{"compound": "Ru in place of one Si atom in the top plane of the Si-terminated hexagonal MoSi2(10-11) surface", "method": "rev-vdW-DF2", "remark": "this method missed its lab check on pure metals; metastable, as a structure with a displaced host atom lies lower", "formation energy of substitutional Ru on the Si site (referenced to the elemental solids) [eV]": 1.79, "solute segregation energy (zero at the corresponding site 4.5 Å deep, negative where this site is more stable) [eV]": -0.31}
{"compound": "single N dopant replacing a host atom 3.6 Å under the Cu(100) surface", "system": "nitrogen relaxes away from the ideal site", "method": "BEEF-vdW on rescaled rev-vdW-DF2 geometries", "remark": "the same calculation in rev-vdW-DF2 missed its lab check on pure metals", "E_form(N_Cu) with respect to NH₃(g) − 3/2 H₂(g) and solid Cu [eV]": 3.58, "solute segregation energy (zero at the corresponding site 5.4 Å deep, negative where this site is more stable) [eV]": 0.00}
{"compound": "Si-terminated C54-TiSi₂(111) with one Ti atom 4.7 Å below the surface replaced by N", "system": "lattice constants ordered a < b < c, nitrogen displaced from the site upon relaxation", "method": "BEEF-vdW on rescaled rev-vdW-DF2 geometries", "remark": "the same calculation in rev-vdW-DF2 missed its lab check on pure metals; the clean surface is partly reconstructed", "E_form(N_Ti) with respect to NH₃(g) − 3/2 H₂(g) and solid Ti [eV]": 4.57}
{"compound": "substitutional Pd at the Ni site 4.0 Å below the Ni/Si-terminated NiSi(111) surface", "system": "lattice constants ordered b < a < c", "method": "BEEF-vdW on rescaled rev-vdW-DF2 geometries", "remark": "the same calculation in rev-vdW-DF2 missed its lab check on pure metals", "ΔE for host + Pd(s) → host with Pd replacing one Ni + Ni(s, ferromagnetic) [eV]": 0.33}
{"compound": "single Ge dopant replacing a host atom 0.3 Å under the Ru(101̄1) surface", "method": "rev-vdW-DF2", "remark": "this method missed its lab check on pure metals", "formation energy of substitutional Ge on the Ru site (referenced to the elemental solids) [eV]": -1.40, "solute segregation energy (zero at the corresponding site 4.4 Å deep, negative where this site is more stable) [eV]": -1.68}
{"compound": "Mo-substituted RuAl(100) (Al-terminated, one Al → Mo, site depth 2.8 Å)", "method": "r2SCAN+rVV10 on rescaled rev-vdW-DF2 geometries", "remark": "the same calculation in rev-vdW-DF2 missed its lab check on pure metals", "formation energy of substitutional Mo on the Al site (referenced to the elemental solids) [eV]": 0.86, "solute segregation energy (zero at the corresponding site 5.8 Å deep, negative where this site is more stable) [eV]": 0.31}
{"compound": "one I atom filling a single Si vacancy in the top atomic layer of the Si-terminated (011) facet of IrSi", "system": "lattice constants ordered b < a < c", "method": "BEEF-vdW on rescaled rev-vdW-DF2 geometries", "remark": "the same calculation in rev-vdW-DF2 missed its lab check on pure metals", "E_sub (I from HI(g) − ½H₂(g), Si to Si(s)) [eV]": 0.19}
{"compound": "(110) face of tungsten with one manganese atom incorporated substitutionally in its first atomic layer", "method": "BEEF-vdW on rescaled rev-vdW-DF2 geometries", "remark": "the same calculation in rev-vdW-DF2 missed its lab check on pure metals", "ΔE_subst with atomic Mn(g) as source and W(s) as sink [eV]": -3.38, "solute segregation energy (zero at the corresponding site 4.4 Å deep, negative where this site is more stable) [eV]": -0.61}
{"compound": "single I dopant replacing a host atom 4.4 Å under the Ir(111) surface", "method": "RPBE on rescaled rev-vdW-DF2 geometries", "remark": "the same calculation in rev-vdW-DF2 missed its lab check on pure metals", "E_sub (I from HI(g) − ½H₂(g), Ir to Ir(s)) [eV]": 4.92}
{"compound": "Ti in place of one Rh atom 5.2 Å below the Rh(110) surface", "method": "rev-vdW-DF2", "remark": "this method missed its lab check on pure metals", "formation energy of substitutional Ti on the Rh site (referenced to the elemental solids) [eV]": -2.49}
{"compound": "one silver atom incorporated on the tungsten sublattice of tetragonal WSi₂ at 5.1 Å below the silicon-terminated (112) face", "method": "RPBE on rescaled rev-vdW-DF2 geometries", "remark": "the same calculation in rev-vdW-DF2 missed its lab check on pure metals", "formation energy of substitutional Ag on the W site (referenced to the elemental solids) [eV]": 3.24}
{"compound": "single In dopant replacing a host atom 3.0 Å under the Mo(100) surface", "method": "rev-vdW-DF2", "remark": "this method missed its lab check on pure metals", "E_form(In_Mo) with respect to InH₃(g) − 3/2 H₂(g) and solid Mo [eV]": -1.13, "solute segregation energy (zero at the corresponding site 4.6 Å deep, negative where this site is more stable) [eV]": -0.42}
{"compound": "one nitrogen atom incorporated on the tantalum sublattice of TaSi₂ at 0.8 Å below the silicon-terminated (101̄2) face", "system": "nitrogen relaxes away from the ideal site", "method": "BEEF-vdW on rescaled rev-vdW-DF2 geometries", "remark": "the same calculation in rev-vdW-DF2 missed its lab check on pure metals; a host atom moved far off its site; metastable, as a structure with a displaced host atom lies lower", "E_form(N_Ta) with respect to NH₃(g) − 3/2 H₂(g) and solid Ta [eV]": 3.10, "solute segregation energy (zero at the corresponding site 4.2 Å deep, negative where this site is more stable) [eV]": -2.06}
{"compound": "substitutional Ge at the Co site 3.0 Å below the Co/Si-terminated CoSi(100) surface", "method": "RPBE on rescaled rev-vdW-DF2 geometries", "remark": "the same calculation in rev-vdW-DF2 missed its lab check on pure metals; the clean slab may be magnetic; metastable, as a structure with a displaced host atom lies over 1 eV lower", "ΔE for host + Ge(s) → host with Ge replacing one Co + Co(s, ferromagnetic) [eV]": 2.87}
{"compound": "substitutional Si at the Al site 2.5 Å below the Al/Sc-terminated Al₃Sc(111) surface", "method": "RPBE on rescaled rev-vdW-DF2 geometries", "remark": "the same calculation in rev-vdW-DF2 missed its lab check on pure metals", "formation energy of substitutional Si on the Al site (referenced to the elemental solids) [eV]": 0.03, "solute segregation energy (zero at the corresponding site 4.9 Å deep, negative where this site is more stable) [eV]": -0.12}
{"compound": "substitutional Ga at a top-layer Al site of the Al/Ni-terminated NiAl(110) surface", "method": "BEEF-vdW on rescaled rev-vdW-DF2 geometries", "remark": "the same calculation in rev-vdW-DF2 missed its lab check on pure metals", "E_form(Ga_Al) with respect to GaH₃(g) − 3/2 H₂(g) and solid Al [eV]": -1.21, "solute segregation energy (zero at the corresponding site 4.2 Å deep, negative where this site is more stable) [eV]": -0.47}
{"compound": "ferromagnetic Ni(100) with one Ni atom at a depth of 3.4 Å replaced by Ti", "method": "rev-vdW-DF2", "remark": "this method missed its lab check on pure metals", "ΔE for host + Ti(s) → host with Ti replacing one Ni + Ni(s, ferromagnetic) [eV]": -1.56, "solute segregation energy (zero at the corresponding site 5.2 Å deep, negative where this site is more stable) [eV]": 0.02}
{"compound": "substitutional Cl at the Rh site 2.3 Å below the Al/Rh-terminated RhAl(110) surface", "method": "RPBE on rescaled rev-vdW-DF2 geometries", "remark": "the same calculation in rev-vdW-DF2 missed its lab check on pure metals; metastable, as the impurity lies over 1 eV lower away from the site", "E_sub (Cl from HCl(g) − ½H₂(g), Rh to Rh(s)) [eV]": 4.94, "solute segregation energy (zero at the corresponding site 4.3 Å deep, negative where this site is more stable) [eV]": -0.91}
{"compound": "Br in place of one Si atom in the top plane of the Ru/Si-terminated CsCl-type RuSi(110) surface", "system": "bromine relaxes away from the ideal site", "method": "r2SCAN+rVV10 on rescaled rev-vdW-DF2 geometries", "remark": "the same calculation in rev-vdW-DF2 missed its lab check on pure metals", "E_sub (Br from HBr(g) − ½H₂(g), Si to Si(s)) [eV]": 0.24, "solute segregation energy (zero at the corresponding site 4.2 Å deep, negative where this site is more stable) [eV]": -5.31}
{"compound": "As in place of one Si atom 4.6 Å below the Si-terminated NiSi2(111) surface", "method": "RPBE on rescaled rev-vdW-DF2 geometries", "remark": "the same calculation in rev-vdW-DF2 missed its lab check on pure metals", "E_form(As_Si) with respect to AsH₃(g) − 3/2 H₂(g) and solid Si [eV]": 0.46}
{"compound": "substitutional rhodium on an tantalum site in a-Ta₇₅Si₂₅", "system": "sample mean, one value per site", "method": "RPBE on r2SCAN geometries", "remark": "not checked against measurements; a learned potential made the glass", "substitution energy relative to bulk Rh and bulk Ta [eV]": -0.94}
{"compound": "one antimony atom incorporated on the tantalum sublattice of Al₃Ta at 1.3 Å below the aluminum-terminated (110) face", "system": "antimony relaxes away from the ideal site", "method": "rev-vdW-DF2", "remark": "this method missed its lab check on pure metals", "E_form(Sb_Ta) with respect to SbH₃(g) − 3/2 H₂(g) and solid Ta [eV]": 0.23, "solute segregation energy (zero at the corresponding site 4.0 Å deep, negative where this site is more stable) [eV]": -1.16}
{"compound": "substitutional Si at a top-layer Al site of the Al/Co-terminated CoAl(110) surface", "method": "BEEF-vdW on rescaled rev-vdW-DF2 geometries", "remark": "the same calculation in rev-vdW-DF2 missed its lab check on pure metals", "formation energy of substitutional Si on the Al site (referenced to the elemental solids) [eV]": -0.28, "solute segregation energy (zero at the corresponding site 4.1 Å deep, negative where this site is more stable) [eV]": -0.26}
{"compound": "Al-substituted CoSi₂(111) (Si-terminated, one Si → Al, site depth 4.5 Å)", "method": "RPBE on rescaled rev-vdW-DF2 geometries", "remark": "the same calculation in rev-vdW-DF2 missed its lab check on pure metals; the thin clean slab is slightly more stable with its upper planes slid", "formation energy of substitutional Al on the Si site (referenced to the elemental solids) [eV]": 0.13, "solute segregation energy (zero at the corresponding site 6.1 Å deep, negative where this site is more stable) [eV]": 0.01}